Calculated properties

- clean amorphous InGaZnO<sub>4</sub>, C atom (in C6H15O3Si; bonded to 2 H, O and C; one of 3 alike) of reacted Si(OEt)4 (split into C6H15O3Si (on O and Zn) and C2H5O (on Zn)), adsorbed at an areal density of 0.86/nm²: r2SCAN on r2SCAN+rVV10 geometries (remark: one small patch, and a learned potential made the glass; other products may be lower) net Bader charge of the carbon atom in the ground state 0.56 e, net Bader charge of the core-ionized carbon atom, core-hole charge included -0.57 e, Bader electron gain ΔN of the adsorbate in response to core ionization (overestimates the transferred charge) 0.13, range (max − min) of C 1s shifts over like atoms in the initial-state approximation 0.30 eV
- Pca21 Y:ZrO<sub>2</sub> (6.25% Y on the cation sublattice, 1.56% compensating V_O on the O sublattice, dopants filling adjacent (001) cation planes in sequence), polar–spacer layer exchange pathway, uniform ferroelectric switching in a Zr<sub>30</sub>Y<sub>2</sub>O<sub>63</sub> supercell at zero stress: HSE06 on r2SCAN+rVV10 geometries (remark: not checked against measurements) ΔE<sub>sw</sub> (switching barrier) 29.4 meV per formula unit
- the gas-phase dissociation HfCp(OH)⁻ → Hf(OH)⁻ + Cp: ωB97M-V//ωB97X-D3(BJ) (remark: not checked against measurements; an electronic state is unsure) ΔE<sub>diss</sub>(0 K) 4.66 eV
- wurtzite AlN (space group P63mc), interstitial O, in its lowest form at each charge: r²SCAN (remark: not checked against measurements) relaxation volume in charge state -2 with the Fermi level at the valence band maximum 10.9 Å^3, ΔV<sub>rel</sub> (q = -2, E<sub>F</sub> = E<sub>C</sub>) -2.6 Å^3, strain derivative of the defect formation energy, dE_f/dε, for biaxial tension in the (001) plane, q = -2, E<sub>F</sub> at the VBM -395 meV/%, strain sensitivity of the charged-state formation energy at the VBM, q = -2, uniaxial tensile stress along [100], signed per unit tensile strain -141 meV/%
- α-quartz SiO2 (space group P3221), P on O's site, charge 0, spin 1/2, about C1 symmetry, nucleus: O with 2 Si at 1.61 to 1.62 Å, 3.35 Å from the atom with the most spin: r2SCAN on HSE06 geometries nuclear quadrupole coupling constant of ¹⁷O -5.19 MHz, net unpaired spin inside the atomic Voronoi polyhedron 0.022 electrons
- reactant complex of the gas-phase ligand exchange SiH3N(CH3)2 + AlH3 → SiH4 + AlH2(N(CH3)2), multiplicity = 1: PW6B95-D3(BJ)//ωB97X-D3(BJ) (remark: not checked against measurements) relative enthalpy at 298 K (vs. separated reactants) -110.2 kJ/mol
- HCHO adsorbed on Si-terminated IrSi(011) (axes b < a < c): detailed balance with unit sticking on rev-vdW-DF2 (remark: this method missed its lab check on binding energies) desorption rate constant at 200 °C, log10(k/s⁻¹) -1.2, desorption rate constant at 300 °C, log10(k/s⁻¹) 2.0, desorption rate constant at 400 °C, log10(k/s⁻¹) 4.2
- Si–Si scission by 2 HF(aq) in Si(SiH<sub>3</sub>)(OH)<sub>2</sub>-SiH<sub>3</sub> (Si cluster model), 3 additional explicit water molecules, 1 M preassociated etchant, associative pathway: LC-ωPBE-D3(BJ)/SMD//B3LYP-D4 (remark: this method missed its lab check; the change with temperature is unreliable) log10 of the pseudo-first-order Eyring rate constant per bond in s⁻¹ at 80 °C and 1 mol/L preassociated etchant -2.7
- an extra Li atom in amorphous MgSiO3, charge +1, mean over cells: r²SCAN (remark: a learned potential made the glass) Bader charge of Li at the migration saddle point 0.92 e, saddle-point net spin moment for migration 0 μB, nearest-neighbour distance of Li at the migration saddle point 1.85 Å, strain energy of the glass at the transition state of migration 0.70 eV
- oxygen vacancy (V_O) close to the interface between amorphous Al<sub>2</sub>O<sub>3</sub> and amorphous In<sub>3</sub>GaZn<sub>2</sub>O<sub>8</sub>, d = 5.2 Å from interface 2 into a-Al<sub>2</sub>O<sub>3</sub>, local coordination 3 × Al, E<sub>F</sub> = E<sub>V</sub> (a-In<sub>3</sub>GaZn<sub>2</sub>O<sub>8</sub>), μ ref. O<sub>2</sub> molecule: r²SCAN (remark: one site in one model; the defect moves or rebonds away from this site; a lower structure may be missing; not checked against measurements) formation energy for a defect charge of +2 0.48 eV
- β-Si3N4(0001) with 6.0 OH and 6.0 NH per nm², etch step (*N)2SiF2 + HF(g) → (*N)SiF3 + *NH (HF breaking the Si-N back bond; once the site has reacted with 1 HF; the site also has a dative bond to *NH2), 1.50 nm² cell: r2SCAN+rVV10 (remark: the surface is metastable, as it has a lower form) bond length d_Si–F in the product for the bond formed in the reaction 1.70 Å, bond length d_N–H in the product for the bond formed in the reaction 1.02 Å
- gas-phase dissociative electron attachment e⁻ + SiCpMe3 → SiMe3 + Cp⁻: ωB97M-V//ωB97X-D3(BJ) (remark: not checked against measurements) thermochemical threshold at 0 K 1.52 eV
- amorphous In-Ga-Zn-O (In:Ga:Zn = 2:1:2), Zn atom (bonded to 4 O; 3.96 Å from the defect) at an O vacancy holding two H (charge 0; as two H on metals; the missing O was bonded to 1 In, 1 Ga and 2 Zn; nearest metals Zn at 2.0 Å, Zn at 2.0 Å, Ga at 2.5 Å, In at 2.8 Å and Zn at 3.1 Å): LAK on r2SCAN geometries (remark: such values missed their lab check; a learned potential made the glass; includes a lasting rearrangement of the glass) ⁶⁷Zn quadrupolar coupling constant C_Q -22.2 MHz
- the reactant complex of the gas-phase protolysis GeCl4 + N2H4 → GeCl3NHNH2 + HCl, singlet: ωB97X-D3(BJ) Ge-Cl internuclear distance for the bond broken in going from reactants to products 2.17 Å, Mayer bond index of the Ge-Cl bond that the reaction cleaves 0.97, H-N internuclear distance for the bond broken in going from reactants to products 1.02 Å, Mayer bond index of the H-N bond that the reaction cleaves 0.98, r_Ge–N (bond formed during the reaction) 2.15 Å, bond order (Mayer) of the Ge–N bond formed on going from reactants to products 0.55
- reaction Al(CH3CH(CH2)CH3)(Cp)* → Al(Cp)* + CH3CH(CH2)CH3* on Al-terminated Al3Ti(110): rev-vdW-DF2 (remark: this method missed its lab check; no saddle, as the path falls straight to the products) energy barrier of the proposed pathway from the adsorbed reactant 0.09 eV
- bare TiN(100), inhibitor layer of CF3COOH (bound by CF3COOH → C2O2F3* + ½ H2), 1.78 nm² cell: r2SCAN+rVV10 (remark: this method missed its lab check on layers' densities and losses) saturation density of molecules, until sites are exhausted or further molecules bind over 2.0 eV more weakly than the first 5.6 molecules per nm²